First-principles data

Ca4ZnO5 (I4), holes; HSE06 with spin–orbit coupling; Seebeck coefficient at 600 K (doping 1e+18 per cm³): 843 μV/K; Seebeck coefficient at 600 K (doping 1e+19 per cm³): 645 μV/K; Seebeck coefficient at 600 K (doping 1e+20 per cm³): 447 μV/K; Seebeck coefficient at 600 K (doping 1e+21 per cm³): 247 μV/K